PET-OMAD-S (machine-learned potential) predicts that tetragonal lanthanum copper oxytelluride (LaCuOTe) in No. 129 ([110], [001] shear strain component = +2.25%) has a total energy per atom referenced to zero strain of -1.366 meV/atom and a σ_shear of -0.449 GPa.
PBE+D3(BJ) gives zinc telluride (ZnTe) (ε_biax = -0.8% in the (001) plane) a total energy per atom referenced to zero strain of 0.968 meV/atom and a half-trace of the in-plane stress tensor (compression negative) of -0.451 GPa.